* thermal ALD of TiN on N/Ti-terminated TiN(100) from Ti(N(CH3)2)3Cp, then H2, then NH3, doses: 10 Pa for 2 s then 100 Pa for 10 s then 100 Pa for 10 s, with 5 s purges: a mean-field microkinetic model on r²SCAN+rVV10//rev-vdW-DF2 (worse than guessing on published processes) (remark: this model missed its lab check; the model lacks some of a nitride's states, so a lack of growth may be false; growth from the precursor alone may be false; the model has no sink for the precursor's carbon, so any that stays limits growth; self-limited growth) net per-cycle N growth at 400 °C 1.6 atoms/nm², net per-cycle Ti growth at 400 °C 1.6 atoms/nm²